DFT results

According to r2SCAN+rVV10, UNBr [#139] has a density of 7.79 g/cm³, an energy above competing phases of 29 meV/atom, a cohesive energy of 5.90 eV/atom and a states at Fermi level of 0.46 per eV per atom.

At the r2SCAN meta-GGA level, RuAuCd2H2 [#123] shows a density of 11.32 g/cm³, an energy above competing phases of 123 meV/atom, a cohesive energy of 2.73 eV/atom and a states at Fermi level of 0.29 per eV per atom.

At the r2SCAN meta-GGA level, CaBN [#63] shows a density of 2.86 g/cm³, an energy above competing phases of 84 meV/atom, a cohesive energy of 5.39 eV/atom and a states at Fermi level of 0.20 per eV per atom.

According to r2SCAN meta-GGA, LaCu4Ga2 [#139] has a density of 8.11 g/cm³, a cohesive energy of 3.85 eV/atom and a states at Fermi level of 0.351 per eV per atom.

At the DFT (PBE) level, LiF shows a density of 2.56 g/cm³, an energy above competing phases of 7 meV/atom and a cohesive energy of 4.33 eV/atom. In experiments on it, the density is 2.632 g/cm³ and the cohesive energy is 854.33 kJ/mol (standard enthalpy of atomisation at 298 K).

According to DFT (PBE), PtSnS [#29] has a density of 9.63 g/cm³, an energy above competing phases of -80 meV/atom and a cohesive energy of 4.49 eV/atom. When PtSnS (orthorhombic) is measured, the density is 10.06 g/cm³ (X-ray density).

At the r2SCAN meta-GGA level, Hf2CO [#166] shows a density of 13.09 g/cm³, a cohesive energy of 7.68 eV/atom and a states at Fermi level of 0.22 per eV per atom.

According to r2SCAN+U, Sr3Co2O4Cl2 [#139] has a density of 4.75 g/cm³ and an energy above competing phases of 20 meV/atom.